First-principles data

[r2SCAN+rVV10] Ti(0001) on YF3(010) (β-YF3 structure) (remark: this method failed a lab check: a work of adhesion's change between two substrates): work of separation = 0.940 J/m², work of adhesion (at most twice the metal's surface energy) = 0.943 J/m², contact angle = 127 degrees
[r2SCAN+rVV10 with HSE06 band edges] ML PtTe₂ supported on Tl(101̄0) (remark: this method failed a lab check: a barrier's change between two contacts, against spectra): electron barrier = 0.602 eV, hole barrier = 0.0492 eV
[r2SCAN+rVV10 with HSE06 band edges] Fm-3m LiCl(100) on I-42d CuBS2(101): valence offset (film less substrate) = -3.71 eV, conduction offset (film less substrate) = 1.45 eV
[r2SCAN+rVV10 with HSE06 band edges] orthorhombic PtO₂(010)/cubic ZrO₂(111) heterostructure: valence offset (film less substrate) = 0.976 eV, conduction offset (film less substrate) = -1.91 eV
[r2SCAN+rVV10 with HSE06 band edges] P42/nmc ZrO2(101) on Fm-3m Cs2SnCl6(111): valence offset (film less substrate) = 0.336 eV, conduction offset (film less substrate) = 2.11 eV
[HSE06+SOC] In₀.₃₇₅Ga₀.₆₂₅As₀.₈₁₂₅Sb₀.₁₈₇₅/Al₀.₃₇₅Ga₀.₆₂₅As₀.₅Sb₀.₅, strained to InP (001): electron barrier from the first layer into the second = 0.708 eV, hole barrier from the first layer into the second = -0.00959 eV, computed first layer's gap = 0.505 eV, computed second layer's gap = 1.20 eV
[r2SCAN+rVV10] Im-3m Fe(111) on F-43m GaAs(111)B, fit 3 (remark: this method failed a lab check: work of separation): work of separation = 3.22 J/m²
[r2SCAN+rVV10] orthorhombic MgSiN₂(010) grown on trigonal SiO₂(101̄0): shortest distance across = 1.68 Å
[a dielectric-dependent hybrid+SOC] β-Al₀.₂₅Ga₁.₇₅O₃/β-Al₁.₅In₀.₅O₃, strained to β-Al₀.₂₅Ga₁.₇₅O₃ (010): electron barrier from the first layer into the second = 0.549 eV, computed first layer's gap = 5.31 eV, computed second layer's gap = 6.11 eV
[r²SCAN] ErIr3B2 (P6/mmm), (21-31) surface: work function = 4.48 eV
[HSE06 with r2SCAN's spin-orbit shift] ZrS₂/HfSe₂ vdW heterojunction: computed lower sheet's gap = 1.13 eV, computed upper sheet's gap = 1.98 eV
[HSE06+SOC] Ge₀.₉₃₇₅Sn₀.₀₆₂₅/Si₀.₆₂₅Ge₀.₃₇₅, strained to Si₀.₁₂₅Ge₀.₈₇₅ (001) (remark: a layer has next to no gap): electron barrier from the first layer into the second = -0.393 eV, computed second layer's gap = 0.685 eV
[r2SCAN+rVV10 with HSE06 band edges] cubic NaCl(100)/cubic PbTiO₃(100) heterostructure: valence offset (film less substrate) = -0.897 eV, conduction offset (film less substrate) = 3.08 eV
[r2SCAN+rVV10 with HSE06 band edges] tetragonal LaOCl(001)/cubic SiGe(110) heterostructure: valence offset (film less substrate) = -2.97 eV, conduction offset (film less substrate) = 1.63 eV
[r²SCAN] Nb₆Ga₃N₂ (P6₃/mcm): bulk modulus = 190 GPa
[HSE06+SOC] GaN/In0.3125Ga0.6875N on In0.0625Ga0.9375N(0001): electron barrier from the first layer into the second = -0.797 eV, computed first layer's gap = 3.15 eV
[HSE06+SOC] Si0.03125Ge0.96875/ZnS0.375Te0.625 on In0.125Ga0.875As(110) (remark: this method failed a lab check: barrier for electrons): electron barrier from the first layer into the second = 0.449 eV
[r2SCAN+rVV10] Pbcn W2C(010) on Fm-3m Li3Sb(111): shortest distance across = 2.01 Å
[r2SCAN+rVV10 with HSE06 band edges] film of trigonal TiTe₂(0001) on cubic CaTe(100) (remark: this method failed a lab check: a barrier's change between two metals on one substrate): electron barrier = 2.02 eV, hole barrier = 0.00321 eV
[a dielectric-dependent hybrid+SOC] PbTiO₃/NaTa₀.₅Sb₀.₅O₃, strained to NdGaO₃ (001) (remark: this method failed a lab check: barrier for electrons): electron barrier from the first layer into the second = 1.19 eV
[r2SCAN+rVV10 with HSE06 band edges] Ir(001) on YAlO3(001) (orthorhombic perovskite structure): electron barrier = 4.04 eV
[r2SCAN+rVV10] cubic ScS(100) grown on hexagonal Ti₂AlN(0001): work of separation = 2.57 J/m², shortest distance across = 2.50 Å, contact potential = -2.02 eV
[r2SCAN+rVV10 with HSE06 band edges] hexagonal ZnO(112̄0)/orthorhombic Bi₂Al₄O₉(010) heterostructure: valence offset (film less substrate) = -0.0246 eV, conduction offset (film less substrate) = -1.36 eV
[r2SCAN+rVV10] P63/mmc AuSn(10-11) on Pm-3m Ti3InN(100): work of separation = 2.67 J/m², shortest distance across = 2.60 Å, contact potential = 0.986 eV